AgLi$_{3}$Se$_{2}$ (Ibam) by r²SCAN → m*$_{DOS}$ (electrons) 0.77 m₀, conduction band effective density of states N$_{c}$ at room temperature 1.7e+19 per cm³, E$_{CB2}$ − E$_{CB1}$ 0.05 eV, valence-band hole effective mass 0.72 m₀, hole density-of-states effective mass 0.83 m₀, valence band effective density of states N$_{v}$ at room temperature 1.9e+19 per cm³
Ag$_{2}$F$_{8}$RbTi (P$\bar{1}$) by r²SCAN → m*$_{DOS}$ (electrons) 6.1 m₀, conduction band effective density of states N$_{c}$ at room temperature 3.8e+20 per cm³, gap to the next-higher conduction band in the same spin channel 2.20 eV, ΔE from CBM to opposite-spin CBM 2.27 eV, valence-band hole effective mass 8.7 m₀, hole density-of-states effective mass 6.3 m₀
NNb$_{2}$O$_{5}$Y (P1) by r²SCAN → m*$_{DOS}$ (electrons) 13 m₀, conduction band effective density of states N$_{c}$ at room temperature 1.2e+21 per cm³, E$_{CB2}$ − E$_{CB1}$ 0.01 eV, valence-band hole effective mass 6.5 m₀, hole density-of-states effective mass 4.9 m₀, valence band effective density of states N$_{v}$ at room temperature 2.7e+20 per cm³
ordered BaTe$_{0.5}$Se$_{0.5}$ (Pmmn) by r2SCAN+rVV10 → m*$_{DOS}$ (electrons) 0.89 m₀, conduction band effective density of states N$_{c}$ at room temperature 2.1e+19 per cm³, E$_{CB2}$ − E$_{CB1}$ 0.00 eV, valence-band hole effective mass 0.72 m₀, hole density-of-states effective mass 1.0 m₀, valence band effective density of states N$_{v}$ at room temperature 2.7e+19 per cm³
As$_{4}$Fe$_{3}$H$_{2}$KO$_{16}$ (C2/c) by r2SCAN+U → m*$_{DOS}$ (electrons) 14 m₀, conduction band effective density of states N$_{c}$ at room temperature 1.4e+21 per cm³, gap to the next-higher conduction band in the same spin channel 0.04 eV, valence-band hole effective mass 16 m₀, hole density-of-states effective mass 8.5 m₀, valence band effective density of states N$_{v}$ at room temperature 6.2e+20 per cm³
Na5TbW4O16 (I41/a) by r²SCAN → m*$_{DOS}$ (electrons) 4.3 m₀, conduction band effective density of states N$_{c}$ at room temperature 2.2e+20 per cm³, E$_{CB2}$ − E$_{CB1}$ 0.02 eV, valence-band hole effective mass 13 m₀, hole density-of-states effective mass 13 m₀, valence band effective density of states N$_{v}$ at room temperature 1.2e+21 per cm³
AsCs$_{5}$F$_{2}$Se$_{4}$ (Amm2) by r2SCAN+rVV10 → m*$_{DOS}$ (electrons) 0.91 m₀, conduction band effective density of states N$_{c}$ at room temperature 2.2e+19 per cm³, E$_{CB2}$ − E$_{CB1}$ 1.71 eV, valence-band hole effective mass 13 m₀, hole density-of-states effective mass 9.9 m₀, valence band effective density of states N$_{v}$ at room temperature 7.9e+20 per cm³
LuBiO3 (C2/c) by r²SCAN → m*$_{DOS}$ (electrons) 0.65 m₀, conduction band effective density of states N$_{c}$ at room temperature 1.3e+19 per cm³, E$_{CB2}$ − E$_{CB1}$ 0.57 eV, valence-band hole effective mass 5.1 m₀, hole density-of-states effective mass 14 m₀, valence band effective density of states N$_{v}$ at room temperature 1.4e+21 per cm³
Sr4As2O (P21/m) by r2SCAN+rVV10 → m*$_{DOS}$ (electrons) 0.21 m₀, conduction band effective density of states N$_{c}$ at room temperature 2.4e+18 per cm³, E$_{CB2}$ − E$_{CB1}$ 0.43 eV, valence-band hole effective mass 0.56 m₀, hole density-of-states effective mass 1.5 m₀, valence band effective density of states N$_{v}$ at room temperature 4.7e+19 per cm³
rubidium selenide (Rb$_{2}$Se) (Pnma) by r2SCAN+rVV10 → m*$_{DOS}$ (electrons) 0.29 m₀, conduction band effective density of states N$_{c}$ at room temperature 3.8e+18 per cm³, E$_{CB2}$ − E$_{CB1}$ 1.24 eV, valence-band hole effective mass 3.1 m₀, hole density-of-states effective mass 3.2 m₀, valence band effective density of states N$_{v}$ at room temperature 1.4e+20 per cm³
Sm3TbO6 (R-3) by r²SCAN → m*$_{DOS}$ (electrons) 0.47 m₀, conduction band effective density of states N$_{c}$ at room temperature 8.1e+18 per cm³, E$_{CB2}$ − E$_{CB1}$ 0.57 eV, valence-band hole effective mass 5.6 m₀, hole density-of-states effective mass 11 m₀, valence band effective density of states N$_{v}$ at room temperature 9.2e+20 per cm³
SrScPO (Pmc21) by r²SCAN → m*$_{DOS}$ (electrons) 1.2 m₀, conduction band effective density of states N$_{c}$ at room temperature 3.4e+19 per cm³, E$_{CB2}$ − E$_{CB1}$ 0.10 eV, valence-band hole effective mass 0.70 m₀, hole density-of-states effective mass 0.66 m₀, valence band effective density of states N$_{v}$ at room temperature 1.4e+19 per cm³